With optB86b-vdW, we obtain for Na substituting for Pb (next to 3 Se and 3 Te) in Pb4SSe2Te in R3m (1 in 16) (remark: doubtful: it includes the strain energy of another functional's geometry) a substitution energy of -0.42 eV.